Al at the coherent Σ3 (112)[1-10] twin STGB of Mo (bcc), solute in place of Mo, solute density per area 8.22 nm⁻² | PBEsol + Landauer transport (remark: the same calculation in r2SCAN missed its lab check on pure metals' clean boundaries; the solute hardly binds there; the solute's site lies off the boundary plane; may not be converged) | specific resistance added to the clean boundary's 0.409 fΩ m² | specific resistance 1.06 fΩ m² | mean electron reflection probability 56.7 % | Landauer conductance per area 0.5366 ×10¹⁵ S/m²